Calculated properties

[PBEsol] Li12Cu3Se2Br13 (Cm), far pair (remark: doubtful: the reference from which the result counts may be unsound): pair binding energy (negative = bound) = 1.982 eV